First-principles data

When gaseous TiF2(OH)2⁺ (doublet, cation of: difluorodihydroxotitanium) is calculated with ωB97X-D3(BJ), the min ρ_spin(OH ligand, Hirshfeld) is 0.05 and the maximum Hirshfeld spin population on a single hydroxo ligand is 0.95.